With HSE06 hybrid DFT, we obtain for AlIn$_{4}$Ir$_{4}$B (C2/m, monoclinic) (remark: doubtful: the cell and its end members may not have kept one structure) an E$_{mix}$ (ref. Ir$_{2}$In$_{2}$B and Ir$_{2}$In$_{2}$Al, both Immm) of -25.50 meV/atom.